Computed values

We ran rev-vdW-DF2 on the reaction RuCl2(CO)3* → RuCl(CO)3* + Cl* on Ru(0001) precovered with 3.9 Cl per nm² (1.02 nm² cell) and found that its Ru–Cl distance in the transition state, breaking bond is 3.19 angstrom, its absolute value of the transition-state imaginary frequency, frozen slab is 38 cm-1, its net Bader charge on the adsorbate in the activated complex is -1.02 e and its ΔE_ZPE‡ for the forward reaction is -0.02 eV.